DFT results

According to ωB97M-V//ωB97X-D3(BJ), gaseous SeO2Cl (name: chlorodioxoselenium) (remark: spin-contaminated) has a ΔE$_{relax}$ (cation, neutral geometry → rearranged cation geometry) of -1.72 eV.
At the ωB97M-V//ωB97X-D3(BJ) level, gaseous MgH(NMe2) (name: (dimethylamido)hydridomagnesium) shows a ΔE for cation relaxation from the neutral equilibrium structure of -0.23 eV.
At the ωB97M-V//ωB97X-D3(BJ) level, gaseous Cu(PF3) (name: (trifluorophosphine)copper) shows a ΔE for cation relaxation from the neutral equilibrium structure of -0.17 eV and a ΔE$_{relax}$ (anion, neutral geometry → anion geometry) of -0.82 eV.
According to ωB97M-V//ωB97X-D3(BJ), gaseous InMe(NHMe) (name: methyl(methylamido)indium) has a ΔE for cation relaxation from the neutral equilibrium structure of -1.19 eV and a ΔE$_{relax}$ (anion, neutral geometry → anion geometry) of -0.39 eV.
According to ωB97M-V//ωB97X-D3(BJ), gaseous HfF2(OH) (name: difluoro(hydroxo)hafnium) has a ΔE for cation relaxation from the neutral equilibrium structure of -0.30 eV and a ΔE$_{relax}$ (anion, neutral geometry → anion geometry) of -0.06 eV.
At the ωB97M-V//ωB97X-D3(BJ) level, gaseous SnH(NMe2) (name: (dimethylamido)hydridotin) shows a ΔE for cation relaxation from the neutral equilibrium structure of -0.72 eV and a ΔE$_{relax}$ (anion, neutral geometry → anion geometry) of -0.13 eV.
According to ωB97M-V//ωB97X-D3(BJ), gaseous NbCl5(PH3) (name: pentachloro(phosphine)niobium) (remark: DFT may falsely share the charge between the ion's pieces) has an energy change of the cation on relaxation from the neutral geometry (cation consists of weakly bound fragments) of -1.13 eV.
At the ωB97M-V//ωB97X-D3(BJ) level, gaseous TeOBr (name: bromooxotellurium) shows a ΔE for cation relaxation from the neutral equilibrium structure of -0.10 eV.
At the ωB97M-V//ωB97X-D3(BJ) level, gaseous SnH3(NMe2) (name: (dimethylamido)trihydridotin) shows a ΔE for cation relaxation from the neutral equilibrium structure of -0.61 eV.
According to ωB97M-V//ωB97X-D3(BJ), gaseous Rh(CO)(PMe3) (name: carbonyl(trimethylphosphine)rhodium) has a ΔE for cation relaxation from the neutral equilibrium structure of -0.67 eV and a ΔE$_{relax}$ (anion, neutral geometry → anion geometry) of -0.32 eV.
At the ωB97M-V//ωB97X-D3(BJ) level, gaseous GaH(AsH3) (name: (arsine)hydridogallium) shows a ΔE for cation relaxation from the neutral equilibrium structure of -0.46 eV and a ΔE$_{relax}$ (anion, neutral geometry → anion geometry) of -0.04 eV.
According to ωB97M-V//ωB97X-D3(BJ), gaseous InH2(NHMe) (name: dihydrido(methylamido)indium) has a ΔE for cation relaxation from the neutral equilibrium structure of -0.54 eV.
According to ωB97M-V//ωB97X-D3(BJ), gaseous InH(NH2) (name: amidohydridoindium) (remark: a structure keeps a stray imaginary mode) has a ΔE for cation relaxation from the neutral equilibrium structure of -1.18 eV and a ΔE$_{relax}$ (anion, neutral geometry → anion geometry) of -0.43 eV.
According to ωB97M-V//ωB97X-D3(BJ), gaseous ReOF3 (name: trifluorooxorhenium) has a ΔE for cation relaxation from the neutral equilibrium structure of -0.89 eV and a ΔE$_{relax}$ (anion, neutral geometry → anion geometry) of -0.98 eV.
According to ωB97M-V//ωB97X-D3(BJ), gaseous SnH2(CO) (name: carbonyldihydridotin) has a ΔE for cation relaxation from the neutral equilibrium structure of -0.47 eV.
At the ωB97M-V//ωB97X-D3(BJ) level, gaseous GaPhCl2 (name: dichloro(phenyl)gallium) shows a ΔE for cation relaxation from the neutral equilibrium structure of -0.22 eV and a ΔE$_{relax}$ (anion, neutral geometry → anion geometry) of -1.02 eV.
According to ωB97M-V//ωB97X-D3(BJ), gaseous BF2Cl (name: chlorodifluoroborane) has a ΔE for cation relaxation from the neutral equilibrium structure of -0.40 eV.
At the ωB97M-V//ωB97X-D3(BJ) level, gaseous WCl(OH) (name: chloro(hydroxo)tungsten) (remark: a ground state's spin is unsure) shows a ΔE for cation relaxation from the neutral equilibrium structure of -0.07 eV and a ΔE$_{relax}$ (anion, neutral geometry → anion geometry) of -0.57 eV.
According to ωB97M-V//ωB97X-D3(BJ), gaseous nacnac (name: the neutral radical of the N,N'-dimethyl-2,4-pentanediiminato ligand) has a ΔE$_{relax}$ (cation, neutral geometry → rearranged cation geometry) of -3.49 eV and a ΔE$_{relax}$ (anion, neutral geometry → anion geometry) of -0.40 eV.
At the ωB97M-V//ωB97X-D3(BJ) level, gaseous Ta(NtBu)(NMe2)3 (name: (tert-butylimido)tris(dimethylamido)tantalum) shows a ΔE for cation relaxation from the neutral equilibrium structure of -0.32 eV.
At the ωB97M-V//ωB97X-D3(BJ) level, gaseous MoCpH (name: (cyclopentadienyl)hydridomolybdenum) (remark: a ground state's spin is unsure) shows a ΔE for cation relaxation from the neutral equilibrium structure of -0.35 eV and a ΔE$_{relax}$ (anion, neutral geometry → anion geometry) of -0.26 eV.
At the ωB97M-V//ωB97X-D3(BJ) level, gaseous SiCpH3 (name: (cyclopentadienyl)silane) shows a ΔE for cation relaxation from the neutral equilibrium structure of -0.31 eV.
According to ωB97M-V//ωB97X-D3(BJ), gaseous IrH(PF3) (name: hydrido(trifluorophosphine)iridium) has a ΔE for cation relaxation from the neutral equilibrium structure of -0.28 eV and a ΔE$_{relax}$ (anion, neutral geometry → anion geometry) of -1.04 eV.
At the ωB97M-V//ωB97X-D3(BJ) level, gaseous ZnMe2(NHMe2) (name: (dimethylamine)dimethylzinc) shows a ΔE for cation relaxation from the neutral equilibrium structure of -1.01 eV.